DFT results

Task: estimate the rev-vdW-DF2 result for an ordered monolayer of the alcohol C10H5F17O (R-OH → RO* + H*, R = 1H,1H,2H,2H-perfluorodecyl, H* on a surface anion) on bare rutile GeO₂(110) (remark: not checked against measurements; sensitive to the slab's thickness; a small difference, which magnifies errors).
Answer: differential reaction energy per molecule from 2.24 to 2.80 molecules/nm² (negative = favorable) -2.1 eV

Q: What does BEEF-vdW on rev-vdW-DF2 geometries give for an ordered monolayer of the alcohol C4H10O (R-OH → RO* + ½ H2, R = butyl) on bare (111)-oriented silver surface (remark: not checked against measurements; a small difference, which magnifies errors)?
A: The differential reaction energy per molecule from 3.97 to 4.63 molecules/nm² (negative = favorable) is 0.0 eV and the differential reaction energy per molecule from 4.63 to 5.56 molecules/nm² (negative = favorable) is 1.2 eV.

Q: What does BEEF-vdW on rev-vdW-DF2 geometries give for an ordered monolayer of the carboxylic acid C13H10O2 (R-COOH → RCOO* + H*, R = biphenyl-4-yl, H* on a surface anion) on bare (101̄0) surface of AlN (remark: not checked against measurements; a small difference, which magnifies errors)?
A: The differential reaction energy per molecule from 2.59 to 3.24 molecules/nm² (negative = favorable) is -5.5 eV and the differential reaction energy per molecule from 3.24 to 4.32 molecules/nm² (negative = favorable) is -2.7 eV.

Task: estimate the optB88-vdW on rev-vdW-DF2 geometries result for an ordered monolayer of the thiol C2H6S (R-SH → RS* + H*, R = ethyl, H* on a surface anion) on bare GaN(10-10) (remark: not checked against measurements; a small difference, which magnifies errors).
Answer: differential reaction energy per molecule from 2.43 to 3.04 molecules/nm² (negative = favorable) -3.1 eV and differential reaction energy per molecule from 3.04 to 4.06 molecules/nm² (negative = favorable) -2.9 eV

Task: estimate the optB88-vdW on rev-vdW-DF2 geometries result for an ordered monolayer of the amine C12H27N (R-NH2 → RNH2*, R = dodecyl) on bare (111)-oriented aluminum surface (remark: not checked against measurements; a thicker slab binds a little more weakly; a small difference, which magnifies errors).
Answer: differential reaction energy per molecule from 3.63 to 4.15 molecules/nm² (negative = favorable) -1.4 eV and differential reaction energy per molecule from 4.15 to 4.84 molecules/nm² (negative = favorable) -1.8 eV

Task: estimate the BEEF-vdW on rev-vdW-DF2 geometries result for an ordered monolayer of the carboxylic acid C12H24O3 (R-COOH → RCOO* + ½ H2, R = 11-hydroxyundecyl) on bare (111)-oriented gold surface (remark: not checked against measurements; without the herringbone reconstruction; a small difference, which magnifies errors).
Answer: differential reaction energy per molecule from 3.92 to 4.58 molecules/nm² (negative = favorable) -1.2 eV and differential reaction energy per molecule from 4.58 to 5.49 molecules/nm² (negative = favorable) 1.1 eV

Q: What does optB88-vdW on rev-vdW-DF2 geometries give for an ordered monolayer of C6H6O (R-OH → RO* + H*, R = phenyl, H* on a surface anion) on bare rutile TiO2(110) (remark: not checked against measurements; sensitive to the slab's thickness; a small difference, which magnifies errors; at one density or more, not every molecule is bonded to the surface; at one density or more, protons moved, so the layer isn't quite the equation's product)?
A: The differential reaction energy per molecule from 3.49 to 5.23 molecules/nm² (negative = favorable) is -0.6 eV.

Task: estimate the BEEF-vdW on rev-vdW-DF2 geometries result for an ordered monolayer of the carboxylic acid C7HF5O2 (R-COOH → RCOO* + ½ H2, R = pentafluorophenyl) on bare (110) surface of RuAl (remark: not checked against measurements; r2SCAN+rVV10's magnetism here may be an artefact; a small difference, which magnifies errors).
Answer: differential reaction energy per molecule from 2.66 to 3.19 molecules/nm² (negative = favorable) -2.2 eV and differential reaction energy per molecule from 3.19 to 3.99 molecules/nm² (negative = favorable) -1.9 eV

Task: estimate the rev-vdW-DF2 result for an ordered monolayer of the amine C10H6F17N (R-NH2 → RNH2*, R = 1H,1H,2H,2H-perfluorodecyl) on bare (110)-oriented tantalum surface (remark: not checked against measurements; a small difference, which magnifies errors).
Answer: differential reaction energy per molecule from 2.61 to 3.26 molecules/nm² (negative = favorable) -1.3 eV and differential reaction energy per molecule from 3.26 to 3.72 molecules/nm² (negative = favorable) -1.8 eV

Task: estimate the r2SCAN+rVV10 on rev-vdW-DF2 geometries result for an ordered monolayer of the amine C12H27N (R-NH2 → RNH2*, R = dodecyl) on bare (111)-oriented palladium surface (remark: not checked against measurements; r2SCAN+rVV10's magnetism here may be an artefact; a small difference, which magnifies errors).
Answer: differential reaction energy per molecule from 3.81 to 4.36 molecules/nm² (negative = favorable) -1.1 eV and differential reaction energy per molecule from 4.36 to 5.09 molecules/nm² (negative = favorable) -1.0 eV

Task: estimate the rev-vdW-DF2 result for an ordered monolayer of the alkyne C6H10 (R-C≡CH → RCC* + ½ H2, R = butyl) on bare (111)-oriented iridium surface (remark: not checked against measurements; a thicker slab probably binds a little more strongly; a small difference, which magnifies errors).
Answer: differential reaction energy per molecule from 3.93 to 4.49 molecules/nm² (negative = favorable) -1.1 eV and differential reaction energy per molecule from 4.49 to 5.24 molecules/nm² (negative = favorable) -1.0 eV

Task: estimate the r2SCAN+rVV10 on rev-vdW-DF2 geometries result for an ordered monolayer of the thiol C6H6S (R-SH → RS* + ½ H2, R = phenyl) on bare WC(0001), ending in W (remark: not checked against measurements; a small difference, which magnifies errors; at one density or more, a ring has leant over, and binds through its carbons).
Answer: differential reaction energy per molecule from 3.42 to 3.90 molecules/nm² (negative = favorable) -2.8 eV and differential reaction energy per molecule from 3.90 to 4.55 molecules/nm² (negative = favorable) -1.5 eV

Q: What does r2SCAN+rVV10 on rev-vdW-DF2 geometries give for an ordered monolayer of the thiol C6H5F9S (R-SH → RS* + ½ H2, R = 1H,1H,2H,2H-perfluorohexyl) on bare (111)-oriented rhodium surface (remark: not checked against measurements; a small difference, which magnifies errors)?
A: The differential reaction energy per molecule from 2.30 to 2.68 molecules/nm² (negative = favorable) is -3.4 eV and the differential reaction energy per molecule from 2.68 to 3.22 molecules/nm² (negative = favorable) is -2.7 eV.

Task: estimate the BEEF-vdW on rev-vdW-DF2 geometries result for an ordered monolayer of the amine C6H7N (R-NH2 → RNH2*, R = phenyl) on bare MgO(100) (remark: not checked against measurements; a small difference, which magnifies errors; at one density or more, not every molecule is bonded to the surface).
Answer: differential reaction energy per molecule from 3.79 to 4.55 molecules/nm² (negative = favorable) 0.0 eV

Q: What does r2SCAN+rVV10 on rev-vdW-DF2 geometries give for an ordered monolayer of the amine C12H27N (R-NH2 → RNH2*, R = dodecyl) on pristine Ta-terminated θ-TaN (0001) surface (remark: not checked against measurements; the uncoated surface has a lower, rebuilt form; a small difference, which magnifies errors)?
A: The differential reaction energy per molecule from 3.84 to 4.48 molecules/nm² (negative = favorable) is -1.7 eV and the differential reaction energy per molecule from 4.48 to 5.38 molecules/nm² (negative = favorable) is -1.6 eV.